DFT results

Sr2PbO4-type Cd2SnO4, (010) surface plane, 14.9 Å film
functional: DFT (PBEsol)
mean distance to the nearest neighbour: 2.106 Å
distance between the film's outermost nuclei: 13.58 Å
shortest distance between two atoms: 2.043 Å

MoPt2-type VNi2, (010) surface plane, 5.3 Å film
functional: DFT (PBEsol)
mean distance to the nearest neighbour: 2.459 Å
distance between the film's outermost nuclei: 3.486 Å
shortest distance between two atoms: 2.440 Å

InYAl2N4 [P3m1, No. 156], (11-20) surface plane, 6.8 Å film
functional: DFT (PBE)
mean distance to the nearest neighbour: 1.930 Å
distance between the film's outermost nuclei: 5.632 Å
shortest distance between two atoms: 1.808 Å

ordered MoSe1.5S0.5, sheet
functional: DFT (LDA)
mean distance to the nearest neighbour: 2.435 Å
height between the outermost atoms: 3.360 Å
lattice constant a: 3.209 Å
lattice constant b: 5.553 Å
mean distance from S to its 3 nearest neighbours: 2.376 Å
mean distance from Se to its 3 nearest neighbours: 2.498 Å

BiSbSeTe2 [R3m, No. 160], sheet, 1 layer
functional: PBE+D3(BJ)
mean distance to the nearest neighbour: 3.009 Å
height between the outermost atoms: 7.188 Å
lattice constant a: 4.213 Å

C49 TiSi2, (100) surface plane, 7.1 Å film
functional: DFT (PBE)
mean distance to the nearest neighbour: 2.478 Å
distance between the film's outermost nuclei: 5.486 Å
shortest distance between two atoms: 2.408 Å

PdNiSi2 [P4mm, No. 99], (110) surface plane, 4.6 Å film
functional: DFT (PBEsol)
mean distance to the nearest neighbour: 2.340 Å
distance between the film's outermost nuclei: 2.574 Å
shortest distance between two atoms: 2.263 Å

Li2AuSn [F-43m], (110) surface, 9.1 Å film
functional: DFT (PBEsol)
mean distance to the nearest neighbour: 2.683 Å
distance between the film's outermost nuclei: 7.458 Å
shortest distance between two atoms: 2.632 Å